Calculations on TaIr4Al5 [P4/mmm, #123] with r2SCAN yield a Drude plasma energy ħΩ_p of 4.05 eV, an rms band velocity at the Fermi level of 7.50 ×10⁵ m/s, a product of electrical resistivity ρ and carrier mean free path λ of 23.7 ×10⁻¹⁶ Ω m², a minimum unscreened plasma frequency of 3.86 eV, a maximum plasma frequency of 4.15 eV and a ρλ product along the best axis of 22.6 ×10⁻¹⁶ Ω m². Calculations on Rb3KAg2Sb2 [Pm, #6] with r2SCAN+rVV10 yield an elastic stiffness C44 of 14.8 GPa, an elastic stiffness C55 of 12.4 GPa, an elastic stiffness C66 of 9.4 GPa, an elastic stiffness C15 of -3.7 GPa, an elastic stiffness C25 of 5.5 GPa and an elastic stiffness C35 of 1.8 GPa. Calculations on RbNa2Ag3Sb2 [R-3m, #166] with r2SCAN+rVV10 yield an E_f of -0.4 eV atom⁻¹. Calculations on Ag2MgSiS4 [I-4, #82] with r2SCAN yield a splitting of the top two valence bands of 0.54 eV. With r2SCAN+rVV10 shifted to the HSE06 gap, we obtain for Na2BaCeCl8 [P2/m] a theoretical absorption threshold measured from the band-gap energy of 0.44 eV, an energy at which direct absorption first reaches 10 per micrometre of 2.35 eV, a direct-transition absorption coefficient α(589 nm) of 3.0 per μm and an ideal solar cell efficiency η (thickness L = 0.5 μm, direct absorption) of 18.3 %. With r2SCAN, we obtain for HfZr3Rh2 [P4mm, #99] a C_abs/V of a small sphere in water (400–700 nm) of 13 μm²/μm³ and a C_abs/V of a small sphere in water (700–1350 nm) of 4.8 μm²/μm³. Calculations on Y2RuGa6 [P-3m1, #164] with r2SCAN yield an average Y Bader charge of 1.61 e, an average Ru Bader charge of -0.96 e and an average Ga Bader charge of -0.38 e. Calculations on K2SrZnBi2 [Pmc21] with r2SCAN+rVV10 yield an imaginary part of the interband dielectric function at 3 eV of 13 and an imaginary part of the interband dielectric function at 5 eV of 4.9. With r2SCAN, we obtain for SrRhCuSb2 [P4/nmm, #129] an unscreened free-carrier plasma energy ħω_p of 4.36 eV, a lowest bare plasma energy over all polarisations of 2.82 eV, a ħω of the lowest plasmon of 14.30 eV, a −Re(ε)/Im(ε) at a wavelength of 633 nm of 0.39, an αs (opaque sample) of 46 % and a fraction of daylight transmitted by a 10-nm-thick film of 57 %. Calculations on V5Cr4Mn [P4/mmm, #123] with r2SCAN yield a compression modulus of 125 GPa. With r2SCAN, we obtain for RhPd6Cu [P4/mmm, #123] a first-neighbor distance r(Pd–Cu) of 2.72 Å, a shortest Pd–Pd distance of 2.72 Å and a first-neighbor distance r(Rh–Pd) of 2.74 Å. Calculations on MnIn5 [I4/mcm, #140] with r2SCAN yield an orbital-resolved DOS at EF for Mn 3d (eV⁻¹ per Mn atom) of 0.68, an orbital-resolved DOS at EF for In 5s (eV⁻¹ per In atom) of 0.085 and an orbital-resolved DOS at EF for In 5p (eV⁻¹ per In atom) of 0.32. Calculations on pyrochlore Gd2Ir2O7 with r2SCAN yield a Drude plasma energy ħΩ_p of 1.55 eV, an rms band velocity at the Fermi level of 2.07 ×10⁵ m/s, a product of electrical resistivity ρ and carrier mean free path λ of 44.9 ×10⁻¹⁶ Ω m² and a transport spin polarization Pt of -99 %. With r2SCAN+rVV10, we obtain for Ba2OSe [Pmn21, #31] an electron effective mass along the a axis of 0.31 m_0, an electron m* (∥ b) of 0.48 m_0 and an effective electron mass in the c direction of 1.2 m_0. With r2SCAN+rVV10, we obtain for C24H28Cl4N4O4Pt [P-1, #2] an E_f of -0.2 eV atom⁻¹. With r2SCAN, we obtain for YRhSi3 [I4mm, #107] an atomic volume of 17 Å^3/atom.